First-principles data

With r2SCAN, we obtain for YFe₄B in P6/mmm a net magnetization of 1.4 Bohr magnetons per atom.

Calculations on MnS₂ in R3̄m with r2SCAN (remark: the magnetic order is undecided) yield a net magnetization of 1.0 Bohr magnetons per atom.

With r²SCAN+D4, we obtain for Bi₄Te₂S in R3̄m a net magnetization of 0.0 Bohr magnetons per atom.

Calculations on FeSbO₄ in Cmmm with r²SCAN+rVV10 yield a net magnetization of 0.0 Bohr magnetons per atom.

Calculations on TiMnIrPt in F4̄3m with r²SCAN+rVV10 yield a net magnetization of 1.3 Bohr magnetons per atom.

With r2SCAN, we obtain for CdCl2-type NiBr₂ in R3̄m a net magnetization of 0.0 Bohr magnetons per atom.

With r2SCAN, we obtain for NaMgF₃ in Pnma a net magnetization of 0.0 Bohr magnetons per atom.

Calculations on USi in Pnma with r2SCAN yield a net magnetization of 1.7 Bohr magnetons per atom.